## Ru2CoTa3 (Cmmm), 99Ru Mössbauer spectroscopy
r2SCAN results
mean isomer shift against Ru metal: 0.03 mm/s

## ZnRu3Y3 (Cmcm), 99Ru Mössbauer spectroscopy
r2SCAN results
mean isomer shift against Ru metal: 0.19 mm/s

## Ru2NiTa3 (Cmmm), 99Ru Mössbauer spectroscopy
r2SCAN results
mean isomer shift against Ru metal: 0.03 mm/s